Simulation summary

crystal & symmetry & system & theory & effective mass of electrons [m_0] \\
\hline
TiSi2O6 & C222 & (100) biaxial strain, ε = -2.4% & LDA & 2.67 \\